Calculated properties

The (001) surface of WTi₄ (P2₁/m, #11) (d_slab = 20.7 Å) was studied in hybrid DFT (HSE06) (remark: doubtful: it includes the strain energy of another functional's geometry), where its γ_surf equals 2.15 J/m^2. Within HISS, the (001) surface of InCo₂Y (Pmma, #51) (d_slab = 21.2 Å) (remark: doubtful) is found to have a work function of 4.30 eV. A neutral manganese vacancy in Al₂FeMn (Cmcm, #63) (supercell size: 32 atoms) was studied in DFT (r2SCAN) (remark: doubtful), where its density of states N(E) averaged over approximately E_F ± 0.4 eV equals 0.532 states/eV per atom, its spin polarization near E_F equals -37.07 %, its total spin magnetic moment of the cell equals 31.36 μB and its largest on-site spin moment equals 3.352 μB. Within DFT (PBEsol), InAlAsSb (P3m1) is found to have a stiffness matrix element C44 of 20.77 GPa, a VRH Poisson's ratio of 0.293, a longitudinal acoustic velocity (polycrystalline average) of 4.259 km s⁻¹, a speed of sound (shear waves, polycrystal) of 2.306 km s⁻¹ and an elastic-constant Debye temperature T_D of 250.3 K.